Simulation summary

KCr3O8 in C2/m, spins ferromagnetic | rSCAN | computed band gap Eg 1.19 eV
TiRu₃Al₆ in #38, P = 5 GPa | MS2 | computed band gap Eg 0.00 eV
Y₆ScInN₈ in #12 | r2SCAN | computed band gap Eg 0.92 eV
CaGaGeH in #156, +2% (0001) biaxial strain, out-of-plane dimension fixed | PBE | computed band gap Eg 0.34 eV